| formula | space group | method | result |
|---|---|---|---|
| Li2TcCl6 | P-31m | DFT (LDA) | TD-DFT reflectivity R at λ = 58.4 nm 11.4 %; TD-DFT reflectivity R at λ = 30.4 nm 0.27 %; TD-DFT optical penetration depth δp at λ = 58.4 nm 9.1 nm; TD-DFT optical penetration depth δp at λ = 30.4 nm 87.1 nm; optical penetration depth at 30.4 nm divided by that at 58.4 nm 9.6 |
| AlAsO4 | I4_1md | DFT (r2SCAN) | TD-DFT reflectivity R at λ = 58.4 nm 24.7 %; TD-DFT reflectivity R at λ = 30.4 nm 1.14 %; TD-DFT optical penetration depth δp at λ = 58.4 nm 4.8 nm; TD-DFT optical penetration depth δp at λ = 30.4 nm 22.2 nm |
| Tc2H | P-31m | DFT (LDA) | TD-DFT reflectivity R at λ = 58.4 nm 35.2 %; TD-DFT reflectivity R at λ = 30.4 nm 0.83 %; TD-DFT optical penetration depth δp at λ = 58.4 nm 4.3 nm; TD-DFT optical penetration depth δp at λ = 30.4 nm 13.5 nm |
| Mo3B | Cmcm | DFT (LDA) | TD-DFT reflectivity R at λ = 58.4 nm 39.7 %; TD-DFT reflectivity R at λ = 30.4 nm 4.46 %; TD-DFT optical penetration depth δp at λ = 58.4 nm 5.7 nm; TD-DFT optical penetration depth δp at λ = 30.4 nm 5.7 nm |
| Re8RuAl2Si3 | P4/mmm | DFT (r2SCAN) | TD-DFT reflectivity R at λ = 58.4 nm 36.8 %; TD-DFT reflectivity R at λ = 30.4 nm 0.45 %; TD-DFT optical penetration depth δp at λ = 58.4 nm 5.9 nm |
| W4Al | I4/m | DFT (LDA) | TD-DFT reflectivity R at λ = 58.4 nm 33.3 %; TD-DFT reflectivity R at λ = 30.4 nm 0.77 %; TD-DFT optical penetration depth δp at λ = 58.4 nm 7.7 nm; TD-DFT optical penetration depth δp at λ = 30.4 nm 15.3 nm |
| LiAc3AlS7 | P6_3 | DFT (r2SCAN) | TD-DFT reflectivity R at λ = 58.4 nm 8.3 %; TD-DFT reflectivity R at λ = 30.4 nm 0.39 %; TD-DFT optical penetration depth δp at λ = 58.4 nm 10.3 nm; TD-DFT optical penetration depth δp at λ = 30.4 nm 134.9 nm; optical penetration depth at 30.4 nm divided by that at 58.4 nm 13.1 |
| LiCl | Pnma | DFT (LDA) | TD-DFT reflectivity R at λ = 58.4 nm 4.9 %; TD-DFT reflectivity R at λ = 30.4 nm 0.16 %; TD-DFT optical penetration depth δp at λ = 58.4 nm 16.1 nm; TD-DFT optical penetration depth δp at λ = 30.4 nm 610.9 nm |
| Ru2Si | Pnma | DFT (r2SCAN) | TD-DFT reflectivity R at λ = 58.4 nm 25.5 %; TD-DFT reflectivity R at λ = 30.4 nm 1.08 %; TD-DFT optical penetration depth δp at λ = 58.4 nm 6.0 nm; TD-DFT optical penetration depth δp at λ = 30.4 nm 20.3 nm |
| W2ReB2C2 | P6_3mc | DFT (LDA) | TD-DFT reflectivity R at λ = 58.4 nm 41.4 %; TD-DFT reflectivity R at λ = 30.4 nm 0.57 %; TD-DFT optical penetration depth δp at λ = 58.4 nm 5.3 nm; TD-DFT optical penetration depth δp at λ = 30.4 nm 23.3 nm |
| KSCl5 | C2 | DFT (LDA) | TD-DFT reflectivity R at λ = 58.4 nm 6.2 %; TD-DFT reflectivity R at λ = 30.4 nm 0.38 %; TD-DFT optical penetration depth δp at λ = 58.4 nm 11.1 nm; TD-DFT optical penetration depth δp at λ = 30.4 nm 149.0 nm; optical penetration depth at 30.4 nm divided by that at 58.4 nm 13.4 |
| WB | Pnma | DFT (r2SCAN) | TD-DFT reflectivity R at λ = 58.4 nm 45.7 %; TD-DFT reflectivity R at λ = 30.4 nm 0.40 %; TD-DFT optical penetration depth δp at λ = 58.4 nm 5.5 nm; TD-DFT optical penetration depth δp at λ = 30.4 nm 19.1 nm |
| MgOsB4 | Cmmm | DFT (LDA) | TD-DFT reflectivity R at λ = 58.4 nm 26.7 %; TD-DFT reflectivity R at λ = 30.4 nm 0.87 %; TD-DFT optical penetration depth δp at λ = 58.4 nm 9.4 nm; TD-DFT optical penetration depth δp at λ = 30.4 nm 37.4 nm |
| diaspore (AlO(OH)) | Pnma | DFT (r2SCAN) | TD-DFT reflectivity R at λ = 58.4 nm 25.3 %; TD-DFT reflectivity R at λ = 30.4 nm 1.26 %; TD-DFT optical penetration depth δp at λ = 58.4 nm 4.9 nm; TD-DFT optical penetration depth δp at λ = 30.4 nm 18.3 nm |
| Si3N4 | Pnma | DFT (r2SCAN) | TD-DFT reflectivity R at λ = 58.4 nm 31.8 %; TD-DFT reflectivity R at λ = 30.4 nm 0.97 %; TD-DFT optical penetration depth δp at λ = 58.4 nm 6.4 nm; TD-DFT optical penetration depth δp at λ = 30.4 nm 28.1 nm |
| Ac3MgAlS7 | P63 | DFT (LDA) | TD-DFT reflectivity R at λ = 58.4 nm 8.2 %; TD-DFT reflectivity R at λ = 30.4 nm 0.35 %; TD-DFT optical penetration depth δp at λ = 58.4 nm 10.2 nm; TD-DFT optical penetration depth δp at λ = 30.4 nm 130.8 nm |
| NbIrSi | Pnma | DFT (r2SCAN) | TD-DFT reflectivity R at λ = 58.4 nm 28.2 %; TD-DFT reflectivity R at λ = 30.4 nm 2.85 %; TD-DFT optical penetration depth δp at λ = 58.4 nm 8.3 nm; TD-DFT optical penetration depth δp at λ = 30.4 nm 8.9 nm |
| Y2In | P6_3/mmc | DFT (LDA) | TD-DFT reflectivity R at λ = 58.4 nm 0.20 %; TD-DFT reflectivity R at λ = 30.4 nm 1.24 %; TD-DFT optical penetration depth δp at λ = 58.4 nm 82.0 nm; TD-DFT optical penetration depth δp at λ = 30.4 nm 14.3 nm |
| K2LiCaAu | P4/nmm | DFT (r2SCAN) | TD-DFT reflectivity R at λ = 58.4 nm 0.60 %; TD-DFT reflectivity R at λ = 30.4 nm 0.41 %; TD-DFT optical penetration depth δp at λ = 58.4 nm 33.7 nm; TD-DFT optical penetration depth δp at λ = 30.4 nm 33.5 nm |
| Ru2Ir7C | P-6m2 | DFT (LDA) | TD-DFT reflectivity R at λ = 58.4 nm 30.8 %; TD-DFT reflectivity R at λ = 30.4 nm 2.34 %; TD-DFT optical penetration depth δp at λ = 58.4 nm 3.7 nm; TD-DFT optical penetration depth δp at λ = 30.4 nm 14.1 nm |